Simulation summary

Q: What does r²SCAN give for ScCu6Au6 (#71)?
A: The ε_2^inter(3 eV) is 11 and the ε_2^inter(5 eV) is 4.8.